Relaxed structures from a DFT study of interstitial H in amorphous In-La oxide (In:La = 5:1)

They can include metastable forms and reference structures, such as a clean host or a free molecule. Learned potentials proposed many of the starting structures, and made any amorphous part.

A periodic cell (HIn50La10O90, charge -1), relaxed in r2SCAN:
151
Lattice="12.7259 0 0 0 12.7259 0 0 0 12.7259" pbc="T T T"
O 6.349 1.772 0.149
In 2.305 7.271 0.094
O 0.423 2.698 0.183
In 7.812 10.85 0.295
In 1.964 4.124 0.529
La 8.447 6.304 0.65
O 3.731 2.865 0.687
O 8.166 4.008 0.663
In 0.753 0.612 0.805
O 3.806 10.136 0.805
In 5.809 3.837 0.891
La 4.026 12.404 0.911
O 10.411 7.674 0.964
O 11.29 4.744 1.083
O 1.349 11.273 1.132
O 9.732 11.675 1.091
O 6.146 6.119 1.201
O 6.282 11.812 1.287
O 1.191 5.974 1.361
La 5.356 8.544 1.688
In 10.454 9.677 1.711
In 12.004 6.642 1.757
O 8.17 9.291 1.79
O 8.932 1.652 1.88
O 2.958 7.868 2.043
In 6.859 0.921 2.14
In 12.228 3.116 2.178
O 2.241 0.781 2.294
In 1.947 9.651 2.308
O 12.041 0.964 2.375
O 12.65 8.694 2.381
O 4.312 4.599 2.509
O 1.541 3.626 2.593
In 10.063 0.083 2.825
O 6.612 3.199 2.832
In 3.372 2.495 2.89
O 4.918 0.917 2.987
In 8.797 3.511 2.965
O 8.335 5.651 3.154
In 6.134 5.509 3.364
O 10.835 3.638 3.623
La 2.746 5.925 3.611
O 5.669 9.953 3.605
In 7.829 10.288 3.643
O 10.063 10.583 3.6
O 7.843 12.434 3.655
O 11.253 6.59 3.8
O 4.947 7.153 3.826
O 2.589 10.6 4.016
La 0.937 12.637 4.162
In 12.203 8.453 4.418
In 9.232 7.006 4.508
O 7.736 8.454 4.702
La 4.742 11.877 4.724
O 3.846 3.11 4.814
O 10.466 0.438 4.872
O 8.17 2.601 4.906
In 5.918 2.745 4.903
O 12.672 10.454 4.868
O 1.122 4.898 5.094
In 11.789 4.915 5.066
O 1.331 7.782 5.123
O 2.865 0.298 5.229
O 6.416 4.783 5.333
In 5.351 8.545 5.313
In 8.31 0.595 5.585
O 10.503 8.602 5.687
In 10.754 11.015 5.693
O 6.095 0.858 5.884
O 0.739 1.868 5.883
In 1.819 9.743 5.957
In 2.303 3.445 6.246
O 3.432 5.535 6.341
O 6.023 10.304 6.33
O 8.683 11.337 6.262
O 8.988 6.3 6.409
In 11.416 1.615 6.547
O 10.935 3.695 6.48
O 3.587 8.785 6.541
La 8.536 4.116 6.774
In 1.495 6.401 6.773
O 12.153 12.363 6.81
O 12.052 6.253 6.865
H 1.966 11.305 6.861
La 8.174 8.717 7.047
In 1.927 0.469 7.131
In 5.383 5.289 7.125
O 5.948 7.38 7.074
O 9.311 1.273 7.462
O 5.971 3.205 7.522
O 3.146 2.086 7.611
In 11.37 8.174 7.641
O 0.495 9.345 7.667
In 5.099 1.295 7.764
O 10.485 10.219 7.834
O 1.29 4.54 7.914
O 4.039 12.179 8.176
In 11.892 4.53 8.341
In 4.188 7.757 8.265
In 5.689 10.864 8.286
In 8.88 11.832 8.353
O 11.807 2.272 8.622
O 7.193 5.148 8.623
In 12.179 11.372 8.602
O 6.841 12.689 8.675
O 2.197 7.136 8.774
O 7.616 10.17 8.876
O 9.853 4.275 8.999
O 1.199 12.706 9.084
O 4.435 5.759 9.234
O 9.118 7.882 9.194
In 9.849 2.041 9.44
O 12.036 7.394 9.429
O 5.106 9.175 9.499
In 6.386 3.537 9.638
In 1.061 8.66 9.637
In 2.215 5.089 9.746
In 8.747 5.93 9.732
O 10.389 12.518 9.695
O 5.164 1.784 9.92
In 3.033 12.2 10.04
O 12.331 10.168 10.23
O 7.917 2.295 10.342
O 2.364 3.133 10.4
O 12.691 4.495 10.363
La 0.428 1.873 10.484
In 7.532 8.862 10.489
O 2.446 10.251 10.637
In 6.607 0.438 10.752
O 7.206 6.814 11.107
O 4.913 11.876 11.114
In 5.161 6.185 11.213
La 10.906 8.293 11.224
In 3.923 2.399 11.427
O 10.468 2.427 11.498
O 5.481 4.149 11.482
O 9.913 5.974 11.475
In 4.431 9.78 11.456
O 9.101 9.919 11.498
In 10.437 11.773 11.732
O 2.605 0.649 11.78
In 11.207 4.369 11.775
O 2.757 5.468 11.801
O 0.852 8.31 11.813
O 8.339 12.699 11.82
O 12.459 12.612 11.854
In 0.701 10.547 12.02
O 4.21 7.769 12.075
O 6.414 9.467 12.168
In 8.556 2.134 12.474
O 11.498 10.104 12.7

A periodic cell (HIn50La10O90, charge -1), relaxed in HSE06:
151
Lattice="12.7259 0 0 0 12.7259 0 0 0 12.7259" pbc="T T T"
In 2.31 7.264 0.089
O 6.377 1.84 0.186
O 0.446 2.661 0.179
In 7.8 10.862 0.29
In 1.922 4.138 0.539
O 3.72 2.919 0.666
O 8.257 4.017 0.696
La 8.456 6.289 0.656
In 0.752 0.593 0.822
O 3.849 10.13 0.792
In 5.788 3.864 0.899
La 4.025 12.386 0.892
O 11.397 4.749 1.04
O 10.419 7.668 0.981
O 1.385 11.255 1.105
O 9.733 11.682 1.085
O 6.173 6.095 1.227
O 6.281 11.844 1.26
O 1.221 6 1.414
La 5.345 8.53 1.687
In 10.427 9.679 1.697
In 12.016 6.644 1.774
O 8.167 9.318 1.778
O 8.92 1.641 1.902
O 2.972 7.886 2.026
In 6.859 0.927 2.134
In 12.229 3.098 2.166
O 2.248 0.766 2.294
In 1.939 9.645 2.311
O 12.05 0.953 2.384
O 12.665 8.687 2.398
O 4.303 4.613 2.534
O 1.531 3.609 2.583
In 10.067 0.081 2.822
O 6.609 3.236 2.836
In 3.368 2.497 2.86
O 4.919 0.926 2.956
In 8.791 3.516 2.965
O 8.336 5.662 3.172
In 6.14 5.509 3.383
O 10.838 3.67 3.581
La 2.751 5.933 3.602
O 5.678 9.939 3.594
In 7.83 10.285 3.635
O 10.059 10.583 3.586
O 7.807 12.422 3.669
O 11.258 6.59 3.812
O 4.957 7.158 3.826
O 2.57 10.591 4.012
La 0.981 12.622 4.191
In 12.203 8.461 4.42
In 9.238 7.001 4.523
O 7.77 8.474 4.716
La 4.785 11.896 4.69
O 3.834 3.066 4.792
O 10.441 0.444 4.86
O 8.162 2.614 4.909
In 5.909 2.75 4.888
O 12.66 10.459 4.874
O 1.122 4.883 5.085
In 11.793 4.905 5.058
O 1.308 7.779 5.153
O 2.904 0.24 5.256
In 5.35 8.556 5.309
O 6.392 4.77 5.353
In 8.314 0.606 5.579
O 10.518 8.586 5.695
In 10.739 11.015 5.689
O 6.093 0.881 5.885
O 0.76 1.812 5.913
In 1.816 9.741 5.956
In 2.313 3.436 6.233
O 3.428 5.513 6.344
O 5.996 10.326 6.315
O 8.688 11.355 6.276
O 8.967 6.291 6.408
O 10.94 3.672 6.456
O 3.582 8.792 6.518
In 11.416 1.596 6.56
La 8.526 4.112 6.784
In 1.487 6.37 6.766
O 12.066 12.342 6.827
O 12.049 6.231 6.88
H 1.892 11.312 6.862
In 5.377 5.292 7.142
O 5.93 7.386 7.064
La 8.183 8.703 7.052
In 1.997 0.465 7.156
O 9.299 1.285 7.466
O 3.187 2.098 7.582
O 5.986 3.217 7.566
In 11.398 8.177 7.634
O 0.501 9.361 7.684
In 5.125 1.307 7.778
O 10.475 10.188 7.836
O 1.283 4.524 7.904
In 4.162 7.771 8.24
O 4.043 12.205 8.207
In 11.885 4.488 8.32
In 5.675 10.862 8.271
In 8.875 11.818 8.351
O 11.793 2.255 8.632
In 12.182 11.345 8.59
O 7.197 5.15 8.659
O 6.834 12.671 8.685
O 2.176 7.134 8.756
O 7.596 10.153 8.862
O 9.848 4.274 8.98
O 1.207 12.708 9.08
O 4.428 5.803 9.218
O 9.111 7.882 9.2
In 9.841 2.028 9.443
O 12.026 7.43 9.438
O 5.038 9.204 9.467
In 1.059 8.657 9.644
In 6.408 3.531 9.665
In 2.176 5.085 9.74
In 8.765 5.936 9.726
O 10.352 12.502 9.707
O 5.177 1.795 9.952
In 3.031 12.19 10.058
O 12.333 10.174 10.234
O 2.36 3.122 10.348
O 12.663 4.468 10.34
O 7.923 2.287 10.354
La 0.432 1.864 10.489
In 7.575 8.876 10.495
In 6.602 0.427 10.747
O 2.443 10.254 10.654
In 5.21 6.218 11.147
O 7.232 6.836 11.115
O 4.912 11.875 11.128
La 10.917 8.3 11.234
In 3.898 2.428 11.415
In 4.439 9.768 11.45
O 10.45 2.437 11.498
O 5.482 4.192 11.48
O 9.915 5.981 11.472
O 9.117 9.928 11.507
In 10.436 11.771 11.737
O 2.628 0.661 11.773
In 11.189 4.37 11.754
O 2.646 5.461 11.786
O 0.862 8.311 11.815
O 8.312 12.703 11.831
O 12.458 12.609 11.869
In 0.695 10.542 12.017
O 4.216 7.739 12.059
O 6.424 9.474 12.14
In 8.551 2.141 12.488
O 11.499 10.101 12.709

A periodic cell (HIn50La10O90, charge -1), relaxed in r2SCAN:
151
Lattice="12.7259 0 0 0 12.7259 0 0 0 12.7259" pbc="T T T"
O 6.312 1.768 0.094
In 2.336 7.329 0.1
O 0.323 2.712 0.17
In 7.783 10.842 0.298
In 1.916 4.135 0.361
La 8.414 6.327 0.648
O 8.196 4.019 0.652
O 3.712 10.039 0.703
In 0.631 0.648 0.765
O 3.79 3.076 0.776
In 5.92 3.854 0.849
O 10.411 7.678 0.934
O 1.257 11.353 1.011
O 11.264 4.763 1.084
O 9.7 11.673 1.087
O 6.215 11.813 1.204
La 3.844 12.288 1.198
O 1.184 6.016 1.272
O 6.114 6.01 1.284
In 12.005 6.655 1.713
La 5.357 8.551 1.68
In 10.462 9.684 1.681
O 8.877 1.658 1.836
O 8.219 9.289 1.818
In 6.785 0.892 2.108
O 2.904 7.945 2.145
In 12.235 3.157 2.185
In 1.884 9.739 2.159
O 2.085 0.979 2.265
O 11.979 0.977 2.37
O 12.657 8.726 2.369
O 1.519 3.748 2.509
In 10.031 0.121 2.802
O 6.569 3.179 2.81
In 3.347 2.586 2.863
O 4.87 0.871 3.016
In 8.763 3.495 2.952
O 4.229 4.561 2.98
O 8.341 5.649 3.192
O 2.818 11.232 3.254
In 6.119 5.475 3.42
O 10.8 3.613 3.614
La 2.627 5.963 3.606
O 5.827 10.064 3.605
In 7.938 10.337 3.645
O 10.157 10.598 3.592
O 7.914 12.473 3.594
O 5.036 7.207 3.738
O 11.294 6.598 3.783
La 0.942 12.628 4.066
H 3.326 8.965 4.214
In 12.295 8.437 4.413
In 9.273 7.02 4.514
O 7.818 8.51 4.759
La 4.655 11.727 4.838
O 10.498 0.396 4.88
O 3.712 2.485 4.93
O 8.114 2.586 4.895
In 5.832 2.693 4.915
O 0.107 10.427 4.856
O 1.054 4.834 5.088
In 11.735 4.896 5.057
O 3.604 9.313 5.072
In 5.632 8.526 5.204
O 1.34 7.783 5.307
O 6.322 4.739 5.379
In 8.259 0.583 5.562
O 10.589 8.611 5.661
In 10.801 10.998 5.672
O 0.774 1.757 5.758
O 6.056 0.771 5.856
O 2.391 11.838 5.858
In 2.28 3.377 6.216
O 3.354 5.364 6.211
In 1.829 9.79 6.185
O 8.676 11.308 6.203
O 8.966 6.342 6.413
In 11.381 1.592 6.496
O 10.895 3.658 6.463
O 5.917 10.208 6.518
La 8.45 4.14 6.748
In 1.492 6.275 6.837
O 12.039 6.2 6.886
O 12.2 12.348 6.863
O 5.655 7.406 7.027
La 8.225 8.781 7.138
In 1.705 0.462 7.246
In 5.238 5.327 7.17
O 9.3 1.24 7.427
O 5.891 3.147 7.458
In 11.427 8.164 7.607
In 5.031 1.256 7.742
O 3.018 2.003 7.666
O 0.492 9.473 7.745
O 10.456 10.183 7.789
O 1.262 4.394 7.933
In 3.971 8.365 8
O 4.003 12.14 8.145
In 11.849 4.495 8.335
In 8.841 11.885 8.306
In 5.705 10.913 8.506
O 6.855 0.033 8.625
O 11.781 2.224 8.578
O 7.142 5.148 8.553
In 12.073 11.373 8.674
O 2.256 6.987 8.802
O 7.67 10.226 8.934
O 9.804 4.267 8.961
O 4.438 5.199 9.247
O 9.047 7.851 9.235
O 1.165 12.63 9.176
In 9.78 2.074 9.4
O 12.058 7.402 9.397
In 6.186 3.579 9.572
In 1.129 8.586 9.643
O 5.297 8.99 9.588
In 2.268 4.957 9.733
In 8.658 5.881 9.75
O 10.358 12.497 9.669
O 5.065 1.744 9.921
In 3.089 12.193 10.051
O 12.3 10.096 10.213
O 7.839 2.363 10.298
O 12.63 4.436 10.35
La 0.375 1.878 10.471
In 7.452 8.815 10.507
O 2.469 10.229 10.6
In 6.616 0.486 10.712
O 5.095 11.67 10.746
O 2.304 3.146 10.806
In 5.047 6.136 11.095
O 7.133 6.738 11.121
La 10.872 8.293 11.19
O 10.428 2.422 11.446
In 4.454 9.724 11.441
O 5.496 4.134 11.521
O 9.871 5.963 11.467
O 9.057 9.892 11.513
In 4.011 2.319 11.589
O 2.762 5.568 11.742
In 10.376 11.767 11.721
O 2.758 0.554 11.85
In 11.163 4.359 11.786
O 0.865 8.339 11.816
O 12.39 12.649 11.785
O 8.335 12.719 11.794
In 0.679 10.574 11.922
O 4.276 7.72 12.142
O 6.418 9.393 12.266
In 8.533 2.138 12.436
O 11.482 10.12 12.665

A periodic cell (HIn50La10O90, charge -1), relaxed in HSE06:
151
Lattice="12.7259 0 0 0 12.7259 0 0 0 12.7259" pbc="T T T"
O 6.378 1.803 0.141
In 2.307 7.235 0.055
O 0.405 2.652 0.169
In 7.774 10.828 0.285
In 1.878 4.141 0.522
La 8.404 6.317 0.644
O 8.228 4.026 0.673
O 3.765 10.02 0.686
In 0.686 0.61 0.784
O 3.776 3.063 0.762
In 5.924 3.847 0.832
O 11.361 4.733 1.032
O 10.412 7.659 0.957
O 1.298 11.306 0.998
O 9.694 11.667 1.084
O 6.235 11.838 1.17
La 3.872 12.241 1.223
O 6.124 5.992 1.28
O 1.19 6.022 1.385
La 5.326 8.51 1.667
In 10.436 9.675 1.675
In 11.991 6.629 1.751
O 8.217 9.3 1.806
O 8.883 1.658 1.867
O 2.947 7.896 2.028
In 6.8 0.886 2.113
In 1.893 9.659 2.107
In 12.204 3.098 2.171
O 2.131 0.901 2.309
O 11.996 0.938 2.365
O 12.684 8.694 2.396
O 1.475 3.652 2.562
In 10.034 0.101 2.802
O 6.551 3.214 2.82
In 3.353 2.574 2.861
O 4.9 0.843 3.03
In 8.748 3.505 2.961
O 4.176 4.59 2.955
O 8.324 5.657 3.196
O 2.834 11.088 3.273
In 6.098 5.453 3.415
O 10.793 3.648 3.573
O 5.809 10.095 3.599
In 7.92 10.33 3.621
O 10.147 10.59 3.585
O 7.914 12.462 3.609
La 2.678 6.058 3.659
O 5.053 7.203 3.732
O 11.27 6.6 3.805
La 0.954 12.594 4.097
H 3.331 9.851 4.174
In 12.288 8.441 4.425
In 9.244 7.022 4.522
O 7.804 8.533 4.761
O 10.496 0.399 4.875
O 3.739 2.515 4.9
O 8.11 2.596 4.902
In 5.844 2.699 4.927
O 0.091 10.429 4.881
La 4.723 11.782 4.905
In 11.749 4.888 5.046
O 3.559 9.392 5.025
O 1.062 4.856 5.077
In 5.568 8.567 5.184
O 6.303 4.732 5.387
O 1.301 7.782 5.358
In 8.288 0.597 5.561
O 10.585 8.601 5.664
In 10.797 11.001 5.677
O 0.776 1.732 5.766
O 6.078 0.795 5.885
O 2.402 11.849 5.855
In 2.285 3.381 6.181
O 3.349 5.365 6.222
In 1.841 9.778 6.198
O 8.698 11.339 6.236
O 10.893 3.643 6.433
O 8.928 6.344 6.406
In 11.384 1.58 6.509
O 5.926 10.238 6.514
La 8.442 4.16 6.753
In 1.475 6.258 6.849
O 12.023 6.185 6.903
O 12.178 12.345 6.875
O 5.608 7.414 6.987
La 8.235 8.819 7.117
In 5.232 5.333 7.175
In 1.735 0.47 7.255
O 9.297 1.244 7.439
O 5.907 3.157 7.499
O 3.068 1.994 7.571
In 11.449 8.173 7.593
In 5.053 1.271 7.785
O 0.508 9.483 7.759
O 10.469 10.167 7.779
O 1.249 4.379 7.901
In 3.956 8.355 8.005
O 4.019 12.16 8.178
In 11.845 4.461 8.309
In 8.837 11.903 8.323
In 5.707 10.918 8.518
O 11.752 2.217 8.581
O 7.139 5.151 8.582
O 6.856 0.035 8.658
In 12.073 11.363 8.673
O 2.21 6.96 8.82
O 9.796 4.277 8.941
O 7.671 10.235 8.922
O 4.427 5.236 9.243
O 9.022 7.869 9.227
O 1.18 12.64 9.171
In 9.769 2.089 9.404
O 12.027 7.445 9.403
In 6.214 3.567 9.594
In 1.117 8.578 9.648
O 5.303 8.989 9.572
In 2.252 4.923 9.713
In 8.674 5.906 9.727
O 10.358 12.478 9.681
O 5.09 1.751 9.97
In 3.09 12.184 10.077
O 12.297 10.103 10.221
O 7.85 2.361 10.316
O 12.601 4.405 10.322
La 0.346 1.867 10.481
O 2.321 3.009 10.51
In 7.46 8.829 10.495
O 2.466 10.225 10.61
In 6.611 0.48 10.739
O 5.105 11.644 10.738
In 5.119 6.153 11.024
O 7.16 6.749 11.118
La 10.866 8.304 11.195
O 10.416 2.443 11.45
In 4.453 9.692 11.427
O 5.478 4.153 11.513
O 9.862 5.978 11.459
O 9.053 9.894 11.515
In 3.926 2.362 11.554
In 11.145 4.382 11.746
In 10.379 11.762 11.733
O 2.611 5.427 11.769
O 0.867 8.322 11.815
O 12.399 12.63 11.82
O 8.335 12.719 11.797
O 2.807 0.532 11.886
In 0.67 10.559 11.922
O 4.22 7.655 12.052
O 6.413 9.36 12.258
In 8.543 2.138 12.456
O 11.476 10.104 12.677

A periodic cell (In50La10O90), relaxed in r2SCAN:
150
Lattice="12.7259 0 0 0 12.7259 0 0 0 12.7259" pbc="T T T"
O 6.321 1.77 0.069
In 2.329 7.349 0.062
O 0.384 2.709 0.168
In 7.786 10.844 0.296
In 1.928 4.167 0.365
O 8.198 4.014 0.581
La 8.418 6.322 0.624
O 3.744 10.059 0.704
In 0.668 0.647 0.793
O 3.808 3.11 0.752
In 5.945 3.852 0.797
O 10.384 7.684 0.963
O 11.262 4.761 1.063
O 1.31 11.344 1.075
O 9.703 11.668 1.087
O 1.169 6.027 1.236
O 6.085 6.011 1.24
O 6.211 11.8 1.226
La 3.857 12.265 1.239
In 11.994 6.652 1.718
La 5.341 8.573 1.698
In 10.428 9.687 1.697
O 8.893 1.653 1.832
O 8.14 9.305 1.824
In 6.803 0.892 2.086
O 2.923 7.92 2.055
In 12.229 3.166 2.171
In 1.884 9.691 2.239
O 2.126 0.945 2.314
O 11.987 0.991 2.366
O 12.66 8.699 2.378
O 1.514 3.758 2.505
In 10.029 0.1 2.806
O 6.587 3.178 2.75
In 3.327 2.616 2.86
In 8.771 3.499 2.939
O 4.224 4.574 2.992
O 4.916 0.903 3.073
O 8.299 5.643 3.132
In 6.092 5.506 3.408
O 2.817 11.081 3.429
O 10.804 3.646 3.608
La 2.632 6.026 3.573
O 10.103 10.569 3.602
O 7.889 12.454 3.601
O 5.668 10.059 3.677
In 7.846 10.32 3.672
O 11.246 6.613 3.775
O 4.964 7.225 3.785
La 0.905 12.653 4.1
In 12.214 8.454 4.41
In 9.212 7.013 4.463
O 7.741 8.475 4.71
In 5.833 2.637 4.776
O 0.044 10.457 4.819
O 10.528 0.389 4.864
O 3.709 2.508 4.927
O 8.132 2.559 4.851
La 4.664 11.803 4.915
O 1.069 4.894 5.089
In 11.732 4.939 5.056
O 1.335 7.849 5.187
O 6.346 4.654 5.324
In 5.386 8.565 5.301
In 8.275 0.58 5.565
O 0.796 1.808 5.748
O 10.543 8.627 5.699
In 10.78 11.009 5.676
O 6.068 0.816 5.885
O 2.384 11.866 5.871
In 1.773 9.832 6.072
In 2.306 3.437 6.215
O 8.682 11.323 6.205
O 3.402 5.44 6.26
O 8.985 6.249 6.334
O 6.052 10.268 6.442
In 11.407 1.609 6.484
O 10.941 3.673 6.462
O 3.594 8.938 6.495
La 8.498 4.082 6.728
In 1.476 6.362 6.76
O 12.251 12.39 6.846
O 12.038 6.257 6.878
O 5.891 7.325 7.005
In 5.345 5.237 7.111
La 8.148 8.738 7.055
In 1.709 0.514 7.25
O 9.335 1.265 7.411
O 5.897 3.174 7.557
O 3.033 2.048 7.661
In 11.36 8.203 7.653
O 0.52 9.545 7.717
In 5.034 1.283 7.764
O 10.484 10.26 7.797
O 1.302 4.505 7.926
O 4.012 12.156 8.122
In 4.175 7.78 8.191
In 11.889 4.514 8.323
In 8.854 11.848 8.31
In 5.681 10.882 8.429
O 11.854 2.238 8.572
O 7.192 5.118 8.584
O 6.873 12.723 8.617
O 2.195 7.182 8.679
In 12.104 11.421 8.663
O 7.643 10.181 8.908
O 9.857 4.257 8.97
O 9.155 7.865 9.14
O 4.391 5.734 9.165
O 1.195 12.664 9.183
In 9.867 2.04 9.397
O 12.093 7.454 9.404
O 5.171 9.041 9.502
In 6.38 3.5 9.618
In 1.1 8.708 9.629
In 2.251 5.047 9.728
In 8.739 5.916 9.697
O 10.361 12.519 9.677
O 5.129 1.738 9.935
In 3.105 12.208 10.048
O 12.286 10.174 10.242
O 7.934 2.276 10.308
O 12.678 4.48 10.347
La 0.432 1.902 10.489
In 7.54 8.841 10.494
O 2.467 10.249 10.589
In 6.639 0.426 10.705
O 2.377 3.173 10.697
O 5.086 11.672 10.737
In 5.128 6.185 11.133
O 7.201 6.791 11.077
La 10.934 8.297 11.229
O 5.503 4.163 11.423
O 9.902 5.992 11.45
In 4.462 9.744 11.428
O 10.487 2.422 11.452
O 9.11 9.887 11.518
In 4.024 2.318 11.57
O 2.763 5.586 11.715
In 10.418 11.755 11.725
In 11.177 4.376 11.756
O 0.861 8.371 11.796
O 8.344 12.685 11.812
O 12.431 12.65 11.813
O 2.781 0.561 11.869
In 0.702 10.597 11.969
O 4.281 7.75 12.124
O 6.436 9.417 12.198
In 8.583 2.108 12.433
O 11.512 10.123 12.714
